Compound	Symmetry	System	Functional	Remark	Result
InF3(01-12)	-	reaction In* + 3 F* + HCOOH(g) → In vacancy + InF2(HCOO)(g) + HF(g) at a top In atom (originally bonded to 6 F), 1.17 nm² cell	r2SCAN+rVV10	this method missed its lab check on which materials etch	overall reaction energy per atom removed 4.44 eV
SnO2 (P42/mnm) with Mo on 6.25% of the Sn sites (1.7×10²¹ cm⁻³)	-	periodic array of neutral dopants, at the undoped r2SCAN lattice, no spin-orbit coupling	TASK on r2SCAN geometries	not checked against measurements; one dopant per cell can't show mixed charge states	number of free carriers per dopant in the host's bands 0.00
dissociation of star-shaped C4* into CCC* and C* on Si-terminated TaSi₂(101̄2)	-	star-C4: three bare carbon atoms around a fourth	RPBE//rev-vdW-DF2	the surface itself rearranges	activation barrier from the adsorbed reactant 0.90 eV
α-cristobalite SiO2(101) with 4.9 single silanols per nm²	-	surface O atom (bonded to Si, and to Si of the adsorbate; 0.1 Å above the adsorbate-free surface's top heavy atom) beside the adsorbed product of the step O-SiMe2(NMe2)* + H → O-SiMe(NMe2)* + CH4 (earlier: SiMe2(NMe2)2 binds at O-H and loses NMe2 as HNMe2), coverage 0.61 per nm²	HSE06 ΔSCF on r2SCAN+rVV10 geometries	its lab check passed, but had no case like this; the product may have lower forms	core-level O 1s binding energy (from the vacuum level of the adsorbate-free surface, calibrated to one measured line) 537.63 eV; core-level O 1s binding-energy shift (relative to the substrate's own line) -0.32 eV
monoclinic HfO₂	P2₁/c	Ni interstitial defect, charge -1, spin 1/2, about C1 symmetry, nucleus: Hf with 7 O at 2.10 to 2.29 Å and 1 Ni at 2.61 Å, 2.61 Å from the atom with the most spin	HSE06 hybrid DFT	this charge is never the stable one	net spin on the atom (in its Voronoi cell) 0.027 electrons; net d spin on the atom (in its PAW sphere) 0.029 electrons
Cu	Fm3̄m	Si impurity on the (100) surface, stepped (9 1̄ 1) surface without reconstruction, 11.4 Å terraces, step edges parallel to [011] and decorated with Si adatoms 7.6 Å apart	DFT (PBEsol)	converged only to about 0.04 eV	change in the work function from the clean surface's 0.06 eV
Ir(acac)3 crystal	-	molecular crystal, SG P21/c, 4 f.u./primitive cell, hypothetical packing modeled on the Cr analog	rev-vdW-DF2	this method missed its lab check on differences between like compounds	change in zero-point energy on sublimation -6.6 kJ/mol
bare TiN(100)	-	MoCl5 adsorbed on a full inhibitor layer of bis(dimethylamino)dimethylsilane (bound by SiMe2(NMe2)2 → SiC4H12N* + C2H6N*; 1.1 per nm²), 1.78 nm² cell	transition-state theory on optB88-vdW//r2SCAN+rVV10	not checked against measurements; with estimated vibrations	Arrhenius activation energy of molecular desorption (400 °C) 3.81 eV; log10 of the rate constant of molecular desorption in s⁻¹ (250 °C) -17.4; log10 of the rate constant of molecular desorption in s⁻¹ (400 °C) -9.2; log10 of the rate constant of molecular desorption in s⁻¹ (550 °C) -4.1
antiparallel bilayer of ZrS2 on H-MoTe2 sliding from AbA BaC to AbA CbA stacking	-	site order bottom to top, uppercase = anion, coherently strained layers	optB86b-vdW	not checked against measurements	lattice constant 3.581 Å
an isolated pair of neutral Nb and Cd atoms	-	lowest electronic state found, relative to the separate atoms	scalar-relativistic r2SCAN	not checked against measurements	interaction energy (1.3 Å apart) 62.28 eV; interaction energy (1.4 Å apart) 42.05 eV; interaction energy (1.5 Å apart) 28.49 eV; interaction energy (1.6 Å apart) 19.33 eV; interaction energy (1.8 Å apart) 8.800 eV; interaction energy (2 Å apart) 3.750 eV
the reaction Ru(EtCp)2* → Ru(cyclo[C(CHCH3)CHCHCHCH])(EtCp)* + H* on Ru(0001) precovered with 0.6 (EtCp) per nm²	-	1.59 nm² cell	harmonic transition-state theory on r2SCAN+rVV10//rev-vdW-DF2	the same calculation in rev-vdW-DF2 missed its lab check on clean surfaces' barriers; may be too fast, as any rise to the separated fragments isn't counted	log10 of the forward rate constant in s⁻¹ (200 °C) 9.4; log10 of the forward rate constant in s⁻¹ (300 °C) 10.0; log10 of the forward rate constant in s⁻¹ (400 °C) 10.5
F on O's site in amorphous In-Zn oxide (In:Zn = 1:5)	-	-	HSE06 (relaxed in HSE06)	a learned potential made the glass; not checked against measurements; some of its traps are shallow in r2SCAN, and may ionise in a larger cell	standard deviation over sites of the transition level (+1/-1) 0.25 eV
Mo₃Al	Pm3̄n	off-center H on the Al site	r2SCAN + defect scattering theory	not checked against measurements	residual resistivity in the dilute limit 5.00 μΩ cm per at.%
CH₃CH₂CHC(a) → CH₃CHCHC(a) + H(a) on Al₃Sc(111)-Al/Sc	-	-	RPBE//rev-vdW-DF2	not checked against measurements	reaction energy (each species adsorbed separately) 0.42 eV
elementary step CH₃C(O)CHC(CH₂)O* + O* → CH₂C(O)CHC(CH₂)O* + OH* on Rh(111)	-	-	rev-vdW-DF2	the barrier may be too low, as DFT didn't follow the whole path	C-H distance in the transition state (breaking bond) 1.62 Å; H-O distance in the transition state (forming bond) 1.09 Å; magnitude of the transition state's imaginary frequency (rigid slab) 197 cm-1; net Bader charge on the adsorbate in the transition state -1.33 e; zero-point correction to the forward barrier -0.10 eV
Si(100)-(2×1), with one H on each dimer atom	-	one impact of a neutral 25 eV Ar atom, incident along the normal, on a line that passes 0.35 Å from H 1.4 Å above the top and 0.28 Å from Si at the top, slab at 0 K	r2SCAN meta-GGA	not checked against measurements; a longer run might end differently; one trajectory, not a mean	lasting energy change (of the relaxed slab and whatever left it, at rest, over the untouched slab and the free projectile) 2.67 eV